r2SCAN-D4//rev-vdW-DF2 gives solid Ti2(OiPr)4Cl4 (molecular solid, space group: P21/c, formula units per primitive cell: 2) (remark: the same calculation in rev-vdW-DF2 missed its lab check on differences between like compounds; melting and decomposition are ignored; this method overstates metal-organics' vapor pressures, on average over tenfold; a very soft mode may overstate the entropy and pressure) a decimal logarithm of the saturated vapour pressure in Pa at -25 °C of -0.8, a decimal logarithm of the saturated vapour pressure in Pa at 25 °C of 2.6, a decimal logarithm of the saturated vapour pressure in Pa at 75 °C of 5.1 and a temperature for a sublimation pressure of 1 Torr of 290 K.
ωB97M-V//ωB97X-D3(BJ) gives the gas-phase dissociation Nb(vinyl)Cl4⁻ → Nb(vinyl)Cl3 + Cl⁻ (remark: not checked against measurements) a 0 K dissociation energy of 2.42 eV.
r2SCAN predicts that an O atom (bonded to 1 In and 2 Zn; 3.76 Å from the defect) at interstitial H (charge -1; as H on metal; nearest metals In at 1.8 Å, In at 1.9 Å, Zn at 2.6 Å, Ga at 2.8 Å and In at 3.4 Å) in a-InGaZnO4 (low density, 5.24 g/cc) (remark: such values missed their lab check; a learned potential made the glass; usually not the lowest form at this charge; includes a lasting rearrangement of the glass) has a ¹⁷O quadrupolar coupling constant C_Q of 2.25 MHz and an electric field gradient asymmetry parameter of 0.40.
r2SCAN+rVV10 predicts that a C atom (bonded to H and 2 C, and to Ir of the surface; C-C 1.43 to 1.48 Å, C-surface Ir 2.28 Å) of intact adsorbed CpH on clean Ir(111) (at a coverage of 0.98/nm²) has a bond length d(C-H) of 1.09 Å and a height above the topmost non-hydrogen atom of the adsorbate-free surface of 2.1 Å.
r2SCAN predicts that a H interstitial in Cu (Fm-3m, #225) (ground-state configuration, H adjacent to 6 Cu) has a smallest ħω of the three localized H modes in a rigid host lattice of 96 meV, a H LVM energy (middle of 3 modes, fixed host) of 96 meV and a highest of the three localised-mode energies of hydrogen (frozen host) of 96 meV.
scalar-relativistic r2SCAN gives the isolated neutral Fe–Tl diatomic system (head-on impact, CM-frame energies, lowest electronic state obtained) (remark: not checked against measurements; lacks spin-orbit coupling, which matters here) a distance of closest approach r_0 at E = 1 eV of 2.003 Å, a distance of closest approach r_0 at E = 3 eV of 1.883 Å, a distance of closest approach r_0 at E = 10 eV of 1.669 Å, a distance of closest approach r_0 at E = 30 eV of 1.428 Å and a distance of closest approach r_0 at E = 100 eV of 1.139 Å.
optB88-vdW//r2SCAN+rVV10 gives the reaction BuPO3H2 → O2P(OH)Bu* + H* (by O-H scission; BuPO3H2 = butylphosphonic acid) on amorphous Al2O3 with 7.2 OH/nm² (cell footprint 1.11 nm²) (remark: r2SCAN+rVV10 missed its lab check on barriers; one patch of a glass that a learned potential made; other bonds change too; the slab has a lower form) a ΔE‡ (from the adsorbed state) of 0.83 eV and an E_TS − E(separated reactants) of -1.79 eV.
r2SCAN+rVV10 predicts that one Ne atom in low-k organosilicate glass (SiCOH) with a 1:1 CH3:Si ratio (Si22C22O33H66 supercell) (energetically preferred site in one glass model, centered 2.48 Å from the nearest atom of the unperturbed network, closest approach Ne–H at 2.69 Å, guest at rest) (remark: the glass is a bond-switching model) has a guest harm. vib. freq. (highest, glass fixed) of 70 cm⁻¹, a guest harm. vib. freq. (2nd highest, glass fixed) of 60 cm⁻¹ and a 3rd highest guest harmonic frequency in the frozen-host approximation of 40 cm⁻¹.
r2SCAN+rVV10 predicts that a free-standing (101) film of 8 cation layers cut from polar orthorhombic (Pca21) HfO2 (polar axis c, with 1 × (3 O replaced by 2 N) on each face per 36 Å² cell, faces named by its polarization as cut) (remark: not checked against measurements; the film left that phase as it relaxed, and what it became depends on the search) has an average bond length d_avg in cation layer 7 counted from the face on the positive side of the polarization of 2.139 Å and an average bond length d_avg in cation layer 8 counted from the face on the positive side of the polarization of 2.049 Å.
ωB97M-V//ωB97X-D3(BJ) predicts that the gas-phase dissociation SnF4(AsH3)⁺ (in loosely held pieces) → SnF4 + AsH3⁺ (remark: not checked against measurements) has a 0 K dissociation energy of 0.39 eV.
r2SCAN predicts that hydrogen interstitial defect in a-Ga-Zn-O, Ga/Zn = 5/1 (174-atom cell, configuration 7) (remark: a learned potential made the glass; the activation energy is too high, to judge by measurements) has a long-range migration barrier from the lowest-energy site, charge state +1 of 1.18 eV.
HSE06-D3(BJ) on r2SCAN+rVV10 geometries gives Ne/1H-WS2 (one Ne atom, pristine free-standing monolayer) (at the TS for diffusion through the layer) a theoretical band gap at Γ for a periodic sheet of 81 atoms of 1.38 eV.